wurtzite ZnSe, F(Se) defect
functional: r2SCAN with HSE06 band edges
emission width at 300 K (hole capture at charge -1): 0.44 eV